gallium phosphide, Cd–Mg complex (Cd_Ga–Mg_Ga), Q = -1, S = 1/2, point group ~Cs by PBEsol on HSE06 geometries => summed spin population Σρ(Cd) 0.04 electrons, summed spin population Σρ(Ga) 0.09 electrons, summed spin population Σρ(Mg) 0.02 electrons, summed spin population Σρ(P) 0.85 electrons